| compound | method | remark | result |
|---|---|---|---|
| Fm-3m NbN(100)/Pm-3m KMgF3(100) Schottky contact | r²SCAN+rVV10 with HSE06 band edges | this method failed a lab check: a barrier's change between two metals on one substrate | electron barrier height 2.88 eV; hole barrier height 6.92 eV |
| Im-3m Ta(110)/Fm-3m SrF2(111) Schottky contact, coincidence cell 3 | r²SCAN+rVV10 with HSE06 band edges | this method failed a lab check: a barrier's change between two metals on one substrate | electron barrier height 2.84 eV; hole barrier height 6.23 eV |
| MoSi2/AlGaAs2(001) interface | r²SCAN with HSE06 band edges | this method failed a lab check: a barrier's change between two contacts on one III–V crystal; this method failed a lab check: a barrier's change between two nitrides or other such compounds on Si or Ge | electron barrier height 0.984 eV; hole barrier height 0.755 eV |
| Fm-3m Al(111)/C2/c Bi2Ti4O11(20-1) Schottky contact, coincidence cell 3 | r²SCAN+rVV10 with HSE06 band edges | this method failed a lab check: a barrier's change between two metals on one substrate | electron barrier height 0.796 eV; hole barrier height 2.76 eV |
| R-3m PtCoO2(01-12) on I-42d CdSiAs2(101) | r²SCAN+rVV10 with HSE06 band edges | this method failed a lab check: a barrier's change between two metals on one substrate | electron barrier height 0.769 eV; hole barrier height 0.685 eV |
| Fm-3m Ca(111) on R-3 CaSnF6(01-12) | r²SCAN+rVV10 with HSE06 band edges | this method failed a lab check: a barrier's change between two metals on one substrate | electron barrier height 0.482 eV; hole barrier height 7.49 eV |
| Fm-3m Ir(110)/F-43m CdTe(110) Schottky contact | r²SCAN+rVV10 with HSE06 band edges | this method failed a lab check: a barrier's change between two metals on one substrate | electron barrier height 0.0598 eV; hole barrier height 1.23 eV |
| single-layer GaSe contacted by Ag(100) | r²SCAN+rVV10 with HSE06 band edges | this method failed a lab check: a barrier's change between two contacts, against spectra | electron barrier height 0.569 eV; hole barrier height 2.42 eV |
| Fm-3m NbN(100)/R-3 ZnPtF6(11-20) Schottky contact | r²SCAN+rVV10 with HSE06 band edges | this method failed a lab check: a barrier's change between two metals on one substrate | electron barrier height 0.647 eV; hole barrier height 3.62 eV |
| Fddd TiSi2(111)/Pm-3m KMgF3(100) Schottky contact | r²SCAN+rVV10 with HSE06 band edges | this method failed a lab check: a barrier's change between two metals on one substrate | electron barrier height 4.31 eV; hole barrier height 5.49 eV |
| Fm-3m Pt(111)/P6_3/mmc AgCoO2(0001) Schottky contact | r²SCAN+rVV10 with HSE06 band edges | this method failed a lab check: a barrier's change between two metals on one substrate | electron barrier height 1.48 eV; hole barrier height 1.31 eV |
| Pd(001)–Nb2O5(111) interface | r²SCAN+rVV10 with HSE06 band edges | - | electron barrier height 0.965 eV |
| P4/mbm Mo3B2(100)/P-3m1 BaMg2As2(10-11) Schottky contact | r²SCAN+rVV10 with HSE06 band edges | this method failed a lab check: a barrier's change between two metals on one substrate | electron barrier height 0.258 eV; hole barrier height 1.32 eV |
| Pm-3m SrMg(100)/Pnma MoO3(100) Schottky contact | r²SCAN+rVV10 with HSE06 band edges | this method failed a lab check: a barrier's change between two metals on one substrate | electron barrier height 0.118 eV; hole barrier height 3.09 eV |
| Fm-3m Rh(111)/P6_3/mmc MoS2(0001) Schottky contact | r²SCAN+rVV10 with HSE06 band edges | this method failed a lab check: a barrier's change between two metals on one substrate | electron barrier height 0.684 eV; hole barrier height 0.762 eV |
| Pm-3m YPt3(100)/I4/mmm Ba3In2O6(001) Schottky contact | r²SCAN+rVV10 with HSE06 band edges | this method failed a lab check: a barrier's change between two metals on one substrate | electron barrier height -0.385 eV; hole barrier height 2.50 eV |
| ZrSi2 on CdS(0001) | r²SCAN with HSE06 band edges | this method failed a lab check: a barrier's change between two contacts on one III–V crystal; this method failed a lab check: a barrier's change between two nitrides or other such compounds on Si or Ge | electron barrier height -0.159 eV; hole barrier height 2.32 eV |
| Im-3m Ta(110)/P2_1/c La2Si2O7(011) Schottky contact | r²SCAN+rVV10 with HSE06 band edges | this method failed a lab check: a barrier's change between two metals on one substrate | electron barrier height 2.54 eV; hole barrier height 4.41 eV |
| Fm-3m Au(100)/F-43m NbRuSb(100) Schottky contact, coincidence cell 3 | r²SCAN+rVV10 with HSE06 band edges | this method failed a lab check: a barrier's change between two metals on one substrate | electron barrier height 0.266 eV; hole barrier height 0.727 eV |
| P6_3/mmc Dy(0001)/Ia-3 Dy2O3(110) Schottky contact | r²SCAN+rVV10 with HSE06 band edges | this method failed a lab check: a barrier's change between two metals on one substrate; 4f levels left out | electron barrier height 0.793 eV; hole barrier height 4.70 eV |
| Na on GaAs(110) | r²SCAN with HSE06 band edges | this method failed a lab check: a barrier's change between two contacts on one III–V crystal; this method failed a lab check: a barrier's change between two nitrides or other such compounds on Si or Ge | electron barrier height 0.592 eV; hole barrier height 0.633 eV |
| Pa-3 PdAs2(100)/I4/mmm K2UO4(001) Schottky contact | r²SCAN+rVV10 with HSE06 band edges | this method failed a lab check: a barrier's change between two metals on one substrate | electron barrier height 2.02 eV; hole barrier height 1.26 eV |
| Fm-3m NbN(100)/R-3 MgPdF6(21-3-2) Schottky contact | r²SCAN+rVV10 with HSE06 band edges | this method failed a lab check: a barrier's change between two metals on one substrate | electron barrier height 0.781 eV; hole barrier height 3.46 eV |
| P42/mnm IrO2(110) on Fd-3m Ge(100) | r²SCAN+rVV10 with HSE06 band edges | this method failed a lab check: a barrier's change between two metals on one substrate | electron barrier height 0.641 eV; hole barrier height 0.0298 eV |